DFT results

| Formula | System | Method | Remark | Adsorption energy E_ads (negative = bound) [eV] |
|---|---|---|---|---|
| CH3CH2OH on the (0001) surface of ruthenium precovered with 5.9 CH3 species per nm² | 1.02 nm² cell | rev-vdW-DF2 | this method missed its lab check on clean surfaces | -0.48 |